compound  symmetry  system  method  remark  computed band gap Eg [eV]  observed
ZrAs2S6  P42/m  -  HSE06@PBE  -  1.77  -
zinc blende CdO  -  -  r²SCAN+D4  doubtful: so small a gap may close between the k-points  0.04  CdO (phase not stated): band gap = 0.84 eV (100 K, indirect, thermoreflectance)
indium aluminum phosphide In2AlP3  I-4m2  (100) slab, 6.1 Å film  PW91  -  0.50  -
yttrium aluminum indium nitride YAlIn2N4  R-3m  -  PBE  -  1.51  -